With r2SCAN+rVV10, we obtain for the reaction [C2H3O2]* + HfCpCl3 → Cl* + [C2H3O2]Hf(C5H5)Cl2* (HfCpCl3 = trichloro(cyclopentadienyl)hafnium) at a full inhibitor layer of acetic acid (bound by AcOH + OH* → C2H3O2* + H2O; 6.7 per nm²), less one molecule per cell, on amorphous HfO2 with 6.7 OH per nm² (1.19 nm² cell) (remark: an unconfirmed saddle; one patch of a glass that a learned potential made; other bonds change too) a transition-state Bader charge of the reacting O atom of -1.32 e and a transition-state Bader charge of the reacting Cl atom of -0.71 e.
With r2SCAN+rVV10, we obtain for the reaction O-H* + HfCl4 → O-HfCl3* + HCl at a full inhibitor layer of (dimethylamino)trimethylsilane (bound by SiMe3(NMe2) → SiC3H9* + C2H6N*; 0.7 per nm²) on SiO2 (amorphous, dried, strained exposed Si, 1.4 free OH/nm²) (in-plane cell area 1.45 nm²) (remark: one patch of a glass that a learned potential made; the slab has a lower form) a transition-state Bader charge of the reacting O atom of -1.48 e, a transition-state Bader charge of the reacting H atom of 0.49 e, a transition-state Bader charge of the reacting Hf atom of 2.48 e and a transition-state Bader charge of the reacting Cl atom of -0.51 e.